DFT results

Calculations on PbSnTeS [Pmmm] with MS1 (remark: doubtful: the cell and its end members may not have kept one structure) yield a ΔH_mix relative to PbSnS₂ (P4/mmm) and PbSnTe₂ (P4/mmm) of 76.60 meV atom⁻¹.

Calculations on Hf₃Ni₂Ta [#42] with PBEsol yield a mean density of states in a window of roughly ±0.4 eV centred on EF of 0.991 states/eV per atom.

Calculations on Ga₅GeIn₂P₂Sb₆ [#1] (close dopant pair) with r2SCAN yield a mean density of states in a window of roughly ±0.4 eV centred on EF of 0.092 states/eV per atom and a pairwise interaction energy ΔE_int (positive = repulsive) of -0.200 eV.

With HISS, we obtain for the (112̄0) face of As₄CaMg₅ [#164] (4.3 Å thick) an electron affinity (EA) of 3.0 eV.

Calculations on InNNi₃ [#221] with r²SCAN+rVV10 yield a mean density of states in a window of roughly ±0.4 eV centred on EF of 0.395 states/eV per atom.

With BLYP, we obtain for the (100) face of Au₂GaLaSi [#129] (6.5 Å thick) (remark: doubtful) a mean density of states in a window of roughly ±0.2 eV centred on EF of 0.459 states/eV per atom.

Calculations on an Ag dopant on a Cd site in CdS₃Zn₂ [#44] (1 out of 5) with PBEsol yield a ΔE_sub of 1.9 eV.

With r2SCAN, we obtain for Al₅Co₂Ti [#139] an atomic volume of 14 Å3/atom.

With HSE06, we obtain for a Pb dopant on an In site (site 3 of 3) in Ag₃Ba₂GaIn₄ [#21] (1 out of 12) a ΔE_sub of 0.0 eV.

With PBEsol, we obtain for a neutral H interstitial in Ca2RhN2 [I4/mmm] (25-atom cell) a mean density of states in a window of roughly ±0.4 eV centred on EF of 0.640 states/eV per atom.

With HISS, we obtain for the (001) face of NiRu₄ [#71] (13.1 Å thick) (remark: doubtful: it includes the strain energy of another functional's geometry) a surface energy per unit area of 2.9 J m⁻².

Calculations on the (100) surface of H2V2O5 [C2/m] (11.9 Å film) with r2SCAN yield a mean density of states in a window of roughly ±0.2 eV centred on EF of 0.408 states/eV per atom, a spin polarisation in the vicinity of the Fermi level of 100 % and a largest local spin magnetic moment μ_spin of 1.174 μB.

With HSE06, we obtain for a Cd dopant on an As site in AsNb [#109] (1 out of 18) (remark: doubtful: it includes the strain energy of another functional's geometry) a ΔE_sub of 4.3 eV.

With HSE06, we obtain for CaGe₃S₄ [#6] a computed largest Eg near the Fermi energy of 1.085 eV and a computed highest occupied to lowest unoccupied eigenvalue gap of 1.085 eV.

With r2SCAN, we obtain for the (100) surface of MnNi2Zn [I4/mmm] (5.6 Å film) a net spin moment of 1.2 μB per atom.

Calculations on neutral P on the B site (next to 3 N and 1 P) in B₃N₂P [#21] (24-atom simulation cell) with r2SCAN yield an average outward relaxation of the first-neighbor shell around the defect of 0.097 Å and a largest displacement of a host atom of 0.556 Å.

Calculations on Mn4Fe3NiGe4 [Imm2] with r2SCAN (remark: doubtful) yield an atomic volume of 13 Å3/atom.

With r2SCAN, we obtain for a neutral H interstitial in InO₄Pd₂ [#88] (28-atom simulation cell) a mean density of states in a window of roughly ±0.4 eV centred on EF of 0.186 states/eV per atom.

Calculations on a neutral Mg vacancy in CMgTi₂ [#166] (28 atoms per supercell, pure elements as reference) with HSE06 (remark: doubtful: it includes the strain energy of another functional's geometry) yield an E_form of 1.6 eV.

Calculations on the (101̄0) face of CoLaZn [#189] (12.1 Å thick) with optPBE-vdW yield a mean density of states in a window of roughly ±0.2 eV centred on EF of 0.590 states/eV per atom.

Calculations on the (110) face of CoMoNb₂ [#225] (8.8 Å thick) with optPBE-vdW yield a mean density of states in a window of roughly ±0.2 eV centred on EF of 0.938 states/eV per atom, a spin polarisation in the vicinity of the Fermi level of 9.59 % and a largest local spin magnetic moment μ_spin of 0.946 μB.

Calculations on a H dopant on an O site (3-fold site) in Mg₃O₈V₂ [#166] (1 out of 32) with LDA yield a net spin magnetisation per cell of 1 μB and a largest local spin magnetic moment μ_spin of 1.018 μB.

Calculations on Ca2Au3Zn4Sn [C222] with WC yield a mean density of states in a window of roughly ±0.4 eV centred on EF of 0.398 states/eV per atom.

With HSE06, we obtain for the (10-11) surface of BaZn2Bi2 [P-3m1] (7.2 Å film) an electron affinity (EA) of 3.3 eV.